Simulation summary

RhH(PF3)4 adsorbed on Rh(111) precovered with 1.9 PF3 per nm², 1.57 nm² cell | rev-vdW-DF2 | net Bader charge on the adsorbate -0.45 e | work function change on adsorption 0.26 eV | highest harmonic wavenumber of the adsorbate 1231 cm-1